With rev-vdW-DF2, we obtain for a 6-atom antimony cluster supported on monolayer PtSe2 in the 1T phase (lowest total energy among the structures sampled, no cluster-surface reaction) (remark: the same calculation in r2SCAN+rVV10 missed its lab check; the intact adatom is only metastable) a binding energy per atom relative to isolated adatoms (positive = bound) of 1.73 eV and an energy to remove one atom from the cluster as an isolated adatom of 2.04 eV. Calculations on a 3-atom Sn cluster on monolayer MoTe2 (lowest form found, unreacted with the surface) with r²SCAN+rVV10 (remark: this method missed its lab check) yield a binding energy per atom relative to isolated adatoms (positive = bound) of 1.15 eV, an energy to remove one atom from the cluster as an isolated adatom of 1.89 eV and a cohesive energy per atom of the adsorbed cluster, including its bonding to the surface, vs. free atoms (positive = bound) of 2.35 eV.